Q: What does HSE06-D3(BJ) give for the band of the symmetric N-H stretch of NH2 bonded to Si (2 modes per cell) at the reacting site after the step N-H* + HfCl4 → N-HfCl3* + HCl on α-cristobalite SiO2(101) surface with 4.9 NH2/nm² (1.6 nm² supercell) (remark: such values missed their lab check in r2SCAN+rVV10; one of several forms of this termination; the product may have lower forms)?
A: The harmonic freq. (intensity-weighted avg.) is 3526 1/cm.